Formula  Space group  Theory  Remark  Result
Na₂NiO₂  Cmc2₁, orthorhombic  the Bethe-Salpeter equation (on r2SCAN's bands)  -  binding energy of the lowest singlet exciton by the Bethe-Salpeter equation 2.138 eV; height of the first bright exciton above the lowest singlet 1464 meV; total oscillator strength of the first bright exciton 0.24 per nm³; best-polarised oscillator strength of the first bright exciton 0.7 per nm³; height of the lowest singlet exciton above the lowest triplet 922.7 meV
BeC₄N₄Se₄Zn  I-4, tetragonal  DFT (r2SCAN)  without LO-TO splitting  highest zone-center phonon 2234 cm⁻¹